Computed values

aqueous cleavage of the Si-O bond of Si(OSiH3)2(O⁻)-OSiH3 (a cluster model of SiO2 in an alkali) by HF, plus 3 explicit H2O, etchant conc. 1 M, proceeding associatively; PBE0-D3(BJ)/SMD//B3LYP-D4 (remark: this method missed its lab check); Gibbs free energy of the reactant complex relative to the separated reactants at 25 °C: -33.5 kJ mol⁻¹; Gibbs energy of activation Δ‡G for TS1 measured from the isolated reactants (formation of the Si-F bond, 25 °C): -3.2 kJ mol⁻¹; ΔG(INT) vs. separated reactants (adduct, 25 °C): -21.2 kJ mol⁻¹; free energy of the second transition state (Si–O bond breaking) relative to the isolated reactants at 25 °C: 21.6 kJ mol⁻¹; ΔG(separated reactants → product complex) at 25 °C: -24.9 kJ mol⁻¹
the aqueous cleavage of the Si-Si bond of Si(SiH3)(OH)2-SiH3 (a cluster model of silicon) by HF2⁻, 1 further explicit water, etchant at 1 mol/L, associative path; LC-ωPBE-D3(BJ)/SMD//B3LYP-D4 (remark: this method missed its lab check; with so few waters the separated reactants lie too high, so the etchant seems too reactive); Gibbs free energy of the reactant complex relative to the separated reactants at 25 °C: 10.7 kJ mol⁻¹; free energy of intermediate 1 (adduct) at 25 °C with respect to the separated reactants: 31.6 kJ mol⁻¹; Gibbs free energy of TS2 (Si–Si bond cleavage) relative to the separated reactants at 25 °C: 77.1 kJ mol⁻¹; Gibbs energy of the 2nd intermediate with respect to the infinitely separated reactants at 25 °C (bond ruptured, new group attached to the centre): 53.5 kJ mol⁻¹; G(TS3, 2 H transfers) − ΣG(isolated reactants) at 25 °C: 56.2 kJ mol⁻¹; ΔG(separated reactants → product complex) at 25 °C: -89.5 kJ mol⁻¹
Si-O bond breaking by OH⁻(aq) in SiO$_2$ modeled as a SiF$_3$-OSiH$_3$ cluster, 1 further explicit water, etchant at 1 mol/L, associative path; DLPNO-CCSD(T)/CBS//B3LYP-D4 plus ωB97M-V/SMD solvation (remark: this method missed its lab check; with so few waters the separated reactants lie too high, so the etchant seems too reactive); Gibbs free energy of the reactant complex relative to the separated reactants at 25 °C: 29.4 kJ mol⁻¹; ΔG(INT) vs. separated reactants (adduct, 25 °C): -105.8 kJ mol⁻¹; ΔG‡ of the second TS (Si–O scission with H transfer, 25 °C) measured from the separated reactants: -21.5 kJ mol⁻¹; ΔG(separated reactants → product complex) at 25 °C: -93.4 kJ mol⁻¹
acid hydrolysis of the Zr–N bond by aqueous H$_3$O⁺ in the ZrF$_3$-NH$_2$ cluster model of an oxidized zirconium nitride surface, 1 M etchant, +3 explicit H2O, hydrolytic cleavage; LC-ωPBE-D3(BJ)/SMD//B3LYP-D4 (remark: this method missed its lab check; includes the metal's uptake of water; the metal may hold too few waters); Gibbs free energy of the reactant complex relative to the separated reactants at 25 °C: -149.6 kJ mol⁻¹; TS ΔG relative to infinitely separated reactants, Zr-N cleavage and H transfer, 25 °C: -101.4 kJ mol⁻¹; ΔG(separated reactants → product complex) at 25 °C: -168.7 kJ mol⁻¹
wet-etch step in which aqueous F⁻ breaks the Si-O bond of the SiO$_2$ cluster model SiF$_3$-OSi(OH)$_3$, plus 6 explicit H2O, etchant conc. 1 M, proceeding associatively; LC-ωPBE-D3(BJ)/SMD//B3LYP-D4 (remark: this method missed its lab check); Gibbs free energy of the reactant complex relative to the separated reactants at 25 °C: 0.7 kJ mol⁻¹; Gibbs energy of activation Δ‡G for TS1 measured from the isolated reactants (formation of the Si-F bond, 25 °C): 3.2 kJ mol⁻¹; free energy of intermediate 1 (adduct) at 25 °C with respect to the separated reactants: -45.1 kJ mol⁻¹; ΔG(separated reactants → transition state 2) for forming the Si–O bond at 25 °C: -22.2 kJ mol⁻¹; ΔG of the second intermediate vs. separated reactants (adduct, 25 °C): -45.8 kJ mol⁻¹; ΔG(separated reactants → adduct IM3) at 25 °C: -24.9 kJ mol⁻¹
the aqueous cleavage of the Si-O bond of Si(OH)3-OSi(NH2)3 (a cluster model of silicon oxynitride) by acid hydrolysis with H3O⁺, 3 further explicit waters, etchant at 1 mol/L, associative path; PBE0-D3(BJ)/SMD//B3LYP-D4 (remark: this method missed its lab check); Gibbs free energy of the reactant complex relative to the separated reactants at 25 °C: -30.5 kJ mol⁻¹; ΔG$_{TS1}$ vs. isolated reactants (Si–O bond making plus 2 H transfers, T = 25 °C): 41.6 kJ mol⁻¹; ΔG(INT) vs. separated reactants (adduct, 25 °C): 29.4 kJ mol⁻¹; free energy of the second transition state (Si–O bond breaking) relative to the isolated reactants at 25 °C: 73.4 kJ mol⁻¹; ΔG(separated reactants → product complex) at 25 °C: -9.8 kJ mol⁻¹
aqueous cleavage of the Si-N bond of Si(SiH3)3-NHSiH3 (a cluster model of silicon-rich nitride) by F⁻, plus 3 explicit H2O, etchant conc. 1 M, proceeding associatively; r2SCAN-D4/SMD//B3LYP-D4 (remark: this method missed its lab check); Gibbs free energy of the reactant complex relative to the separated reactants at 25 °C: 29.8 kJ mol⁻¹; Gibbs energy of activation Δ‡G for TS1 measured from the isolated reactants (formation of the Si-F bond, 25 °C): 55.2 kJ mol⁻¹; free energy of intermediate 1 (adduct) at 25 °C with respect to the separated reactants: 38.5 kJ mol⁻¹; Gibbs free energy of the second transition state (H transfer) relative to the separated reactants at 25 °C: 66.4 kJ mol⁻¹; ΔG of the second intermediate vs. separated reactants (adduct, 25 °C): 67.5 kJ mol⁻¹
the aqueous oxidation of the Si-P bond of Si(OH)3-PH2 (a cluster model of phosphorus-doped silicon) by peracetic acid, 3 further explicit waters, etchant at 1 mol/L, multistep oxidation; ωB97M-V/SMD//B3LYP-D4 (remark: this method missed its lab check); Gibbs free energy of the reactant complex relative to the separated reactants at 25 °C: 19.9 kJ mol⁻¹; Gibbs energy of the first transition state relative to the separated reactants (P-O forms, O-O breaks and H transfer, 25 °C): 88.3 kJ/mol; Gibbs energy of the first intermediate relative to the separated reactants (with the bond whole after the oxidant has split, 25 °C): -307.7 kJ/mol; ΔG(separated reactants → transition state 2) for forming the Si–O bond at 25 °C: -285.5 kJ mol⁻¹; Gibbs energy of the second intermediate relative to the separated reactants (adduct after the oxidant has split, 25 °C): -296.0 kJ/mol; ΔG(separated reactants → product complex) at 25 °C: -409.5 kJ mol⁻¹
the aqueous cleavage of the W-O bond of WO2(OH)-OWO2OH (a cluster model of WO3) by HF, no further explicit waters, etchant at 1 mol/L, a path on which the metal first binds the new group; r2SCAN-D4/SMD//B3LYP-D4 (remark: this method missed its lab check; includes the metal's uptake of water; the metal may hold too few waters; forms with a further bridge, which can be much lower, were left out); Gibbs free energy of the reactant complex relative to the separated reactants at 25 °C: 1.9 kJ mol⁻¹; relative Gibbs energy of TS1 (W-F bond forming and H transfer, 25 °C, separated reactants taken as zero): 6.6 kJ mol⁻¹; Gibbs free energy of the intermediate (bond intact, new non-water ligand on the metal) relative to the separated reactants at 25 °C: -40.8 kJ mol⁻¹; free energy of the second transition state (W–O bond breaking) relative to the isolated reactants at 25 °C: 3.1 kJ mol⁻¹; ΔG(separated reactants → product complex) at 25 °C: -4.3 kJ mol⁻¹
SiHF-Si bond along an edge of a ten-atom silicon cage with H caps, as on Si(100), under aqueous H$_2$O$_2$/HF oxidation, stepwise oxidation mechanism, with 3 additional explicit waters, etchant as a preformed complex at 1 M; ωB97M-V/SMD//B3LYP-D4 (remark: this method missed its lab check); Gibbs free energy of the reactant complex relative to the separated reactants at 25 °C: 21.5 kJ mol⁻¹; relative Gibbs energy of TS1 (Si-O bond forming and H transfer, 25 °C, separated reactants taken as zero): 45.1 kJ mol⁻¹; ΔG(INT) vs. separated reactants (adduct, 25 °C): 43.0 kJ mol⁻¹; second transition-state free energy at 25 °C for silicon–oxygen bond formation with hydrogen transfer and cleavage of the Si–Si and O–O bonds, referenced to infinitely separated reactants: 69.7 kJ mol⁻¹; ΔG(separated reactants → product complex) at 25 °C: -477.9 kJ mol⁻¹
wet-etch step in which OH⁻(aq) cleaves the Si-Si bond of SiH$_3$-SiH$_3$ (cluster model of Si), 1 further explicit water, etchant at 1 mol/L, associative path; ωB97M-V/SMD//B3LYP-D4 (remark: this method missed its lab check; with so few waters the separated reactants lie too high, so the etchant seems too reactive); Gibbs free energy of the reactant complex relative to the separated reactants at 25 °C: 26.5 kJ mol⁻¹; Gibbs energy of activation Δ‡G for TS1 measured from the isolated reactants (formation of the Si-O bond, 25 °C): 35.1 kJ mol⁻¹; free energy of intermediate 1 (adduct) at 25 °C with respect to the separated reactants: 10.2 kJ mol⁻¹; Gibbs free energy of TS2 (Si–Si bond cleavage) relative to the separated reactants at 25 °C: 19.8 kJ mol⁻¹; Gibbs energy of the 2nd intermediate with respect to the infinitely separated reactants at 25 °C (bond ruptured, new group attached to the centre): -9.0 kJ mol⁻¹; ΔG‡ for H transfer via TS3 measured from the separated reactants at 25 °C: -4.6 kJ mol⁻¹
the aqueous cleavage of the Ga-O bond of Ga(OH)2(H2O)-OGa(OH)2(H2O) (a cluster model of Ga2O3) by HF2⁻, 3 further explicit waters, etchant at 1 mol/L, a path on which the metal first binds the new group; ωB97M-V/C-PCM//B3LYP-D4 (remark: this method missed its lab check; includes the metal's uptake of water; the metal may hold too few waters; forms with a further bridge, which can be much lower, were left out); Gibbs free energy of the reactant complex relative to the separated reactants at 25 °C: -12.1 kJ mol⁻¹; Gibbs energy of activation Δ‡G for TS1 measured from the isolated reactants (formation of the Ga-F bond, 25 °C): -8.7 kJ mol⁻¹; ΔG of the first intermediate (bond unbroken, new non-aqua ligand on the metal) vs. separated reactants at 25 °C: -32.4 kJ mol⁻¹